{"compound": "ordered In0.5Al0.5N", "space_group": "R-3m, no. 166", "system": "(11-20) slab, 9.2 Å film", "method": "PBEsol", "surface energy [J/m2]": 1.96}
{"compound": "PbSi2Ge3", "space_group": "P3m1, no. 156", "system": "(11-20) slab, 6.2 Å film", "method": "PBEsol", "remark": "doubtful: it includes the strain energy of another functional's geometry", "surface energy [J/m2]": 0.69}
{"compound": "Pb3GeI8", "system": "2D sheet", "method": "PBE", "electron affinity [eV]": 3.93}
{"compound": "ordered Si1.5Ge1.5N4", "space_group": "Pm, no. 6", "method": "PBE0", "calculated widest gap near the Fermi level [eV]": 5.573, "calculated gap between filled and empty levels [eV]": 5.573}
{"compound": "BiSb3S3Te3", "system": "substitutional Se impurity at the Te site (site 1 of 3) in a sheet, 1 in 6", "method": "PBE", "remark": "doubtful", "ionization energy [eV]": 5.01}
{"compound": "SnGeS2", "system": "sheet", "method": "HSE06@PBE", "calculated widest gap near the Fermi level [eV]": 1.554, "calculated gap between filled and empty levels [eV]": 1.554}
{"compound": "ordered Ta0.5Nb0.5N", "space_group": "P-6m2, no. 187", "system": "(11-20) slab, 5.9 Å film", "method": "PBEsol", "mean distance to the nearest neighbour [Å]": 2.058, "distance between the film's outermost nuclei [Å]": 4.356, "shortest distance between two atoms [Å]": 1.991}
{"compound": "alpha-aluminium trifluoride", "space_group": "R-3c, no. 167", "system": "substitutional Ga impurity at the Al site, 1 in 8", "method": "LDA", "remark": "doubtful: it includes the strain energy of another functional's geometry", "substitution energy [eV]": 4.10}